- fergusonite yttrium niobate (space group C2/c, no. 15): DFT-r2SCAN energy difference ΔE with respect to the I41/a phase -3.15 meV atom⁻¹